Calculated properties

Sn2GeSi in P3m1 by PET-OMAD-S (machine-learned potential) -> volume 27.7 Å^3/atom
Y-Pt-Zn compound YPtZn in I4mm by GGA-PBE -> volume 19.6 Å^3/atom